First-principles data

DFT-HSE06 run on Al₂EuSe₄ (Cccm) finished: calculated minimum vertical gap between the valence and conduction bands = 3.17 eV
r2SCAN+U run on GaMoO₃ (C2/c) finished: calculated minimum vertical gap between the valence and conduction bands = 2.34 eV